r2SCAN run on amorphous Ge-S-Se-Sb (21 at.% S, 16 at.% Se and 13 at.% Sb, balance Ge) (remark: a learned potential made the glass) finished: static relative permittivity εr = 19.6